am-In2O3, In atom (neighbours O at 2.09, 2.12, 2.20 and 2.20 Å; H at 1.73 Å; nearest metal In at 3.07 Å; 1.73 Å from the defect) at interstitial H (charge -1; as H on metal; nearest metals In at 1.7 Å, In at 2.0 Å, In at 3.0 Å, In at 3.1 Å and In at 3.1 Å) by LAK on r2SCAN geometries (remark: such values missed their lab check, which had only other elements; a learned potential made the glass; usually not the lowest form at this charge; includes a lasting rearrangement of the glass) -> ¹¹⁵In C_Q -192 MHz, asymmetry ηQ of the quadrupole coupling tensor 0.06
gas-phase reaction Zn(OMe)2 → ZnH(OMe) + HCHO by transition-state theory on ωB97M-V//PBE0-D3(BJ) (remark: not checked against measurements) -> log10 of the high-pressure-limit rate constant in s⁻¹ at 200 °C -4.6, log10 of the high-pressure-limit rate constant in s⁻¹ at 300 °C -1.5, log10 of the high-pressure-limit rate constant in s⁻¹ at 400 °C 0.7